Computed values

According to rev-vdW-DF2, the clean m-WO3(001) surface with an adsorbed Ir_4 cluster (lowest form found, unreacted with the surface) (remark: the same calculation in r2SCAN+rVV10 missed its lab check) has a formation energy per atom relative to the bulk metal of 2.45 eV, an average energy per atom needed to remove all atoms of the cluster from the surface to vacuum as free atoms of 5.26 eV and an energy to split into supported clusters of 2 and 2 atoms of 3.46 eV.